Simulation summary

| Compound | Symmetry | Case | Method | Result | measured |
|---|---|---|---|---|---|
| NaCuCl2 | P4/mmm | - | PET-OMat-S (machine-learned potential) | second-order elastic constant C44 14.86 GPa | - |
| Li2CdCoF7 | Ima2 | - | r2SCAN | magnetic moment per atom 0.00 μ_B/atom | - |
| Co4GeSi | P-6m2 | - | PET-OMat-S (machine-learned potential) | cell volume per atom 11.1 Å³ per atom | - |
| Ti3Co3Ge2Si | P-6 | +0.75% biaxial strain in the (10-10) plane | PBEsol | density of states within about 0.2 eV of the Fermi energy 0.761 states/eV per atom; energy relative to the unstrained structure 1.113 meV/atom; mean in-plane stress (negative in compression) 2.423 GPa | - |
| GeSe | - | sheet | HSE06 | theoretical E_g (direct) 1.249 eV | - |
| LaRh3Co3Sn4 | P-6m2 | - | PBE | enthalpy of formation -0.25 eV/atom | - |
| Gd3AlC | Pm-3m | +1% biaxial strain in the (001) plane, other dimensions held | CHGNet 0.3.0 (machine-learned potential) | energy relative to the unstrained structure 2.608 meV/atom; mean in-plane stress (negative in compression) 1.675 GPa | - |
| Na3V6N11 | P4bm | - | LDA | harmonic mean of the directional hole effective masses 1.686 m0 | - |
| Ni | Fm-3m | -1.5% uniaxial strain along [110] | PBE | magnetic moment per atom 0.67 μ_B/atom | unstrained Ni (fcc, Fm-3m): saturation moment per atom = 0.61 μB (298 K) |
| MoSSe | - | isolated sheet | HSE06 | theoretical E_g (direct) 2.034 eV | - |
| Pb2Cd3S4Se | Imm2 | biaxially strained by +1.5% in the (001) plane | PBEsol | longest Pb–neighbour distance in the first coordination sphere 2.911 angstrom; strain perpendicular to the (001) plane -2.153 % | - |
| tetragonal strontium zirconium oxide | - | uniaxial strain ∥ [110]: -2% | PBE0@PBE | theoretical bandgap 6.25 eV | - |
| calcium sulphate | F-43m | uniaxial strain ∥ [001]: +1% | HSE06@PBE | theoretical E_g (direct) 6.681 eV | - |
| GeBi2Se2Te2 | I-4m2 | - | PBE | enthalpy of formation -0.12 eV/atom | - |
| BeZnS2 | R3m | +3% biaxial strain in the (0001) plane | MACE-MPA-0 (machine-learned potential) | cell volume per atom 18.1 Å³ per atom | - |
| SnSb7 | R3m | - | SCAN | density of states within about 0.2 eV of the Fermi energy 0.361 states/eV per atom | - |